monoclinic europium zinc aluminum phosphide EuZnAlP2 (space group #11), ε_[010] = +2.25%, uniaxial
functional: SevenNet-0 (machine-learned potential)
energy relative to the unstrained structure: 2.027 meV atom⁻¹
longitudinal stress in uniaxial tension (+) or compression (−): 1.446 GPa